First-principles data

Compound; Case; Theory; Remark; Intensity-weighted band center in the harmonic approximation [cm-1]; Harmonic wavenumber ν̃ of the deuterated analogue (D instead of H) [cm-1]
OH-terminated α-cristobalite SiO₂(101) with 4.9 single Si-OH groups per nm²; "band of the rock of CH3 bonded to Si (mixed with the antisymmetric Si-C stretch of CH3 bonded to Si; the 2nd highest in wavenumber of 3 such; 2 modes per cell) at the reacting site after the step Hf-O-H* + SiMe3(NMe2) → Hf-O-SiMe3* + HNMe2 (earlier: HfCl4 binds at O-H and loses Cl as HCl, then H2O replaces the grafted group's Cl with OH, releasing HCl (three times)), 1.6 nm² cell"; r2SCAN+rVV10; "such values missed their lab check in r2SCAN+rVV10; the product may have lower forms"; 767; 624